Computed values

rhombohedral NbW₃S₄Te₄ (R3m); PBE+D3(BJ); highest phonon frequency at q = 0 for the cell used in the calculation: 359.6 cm⁻¹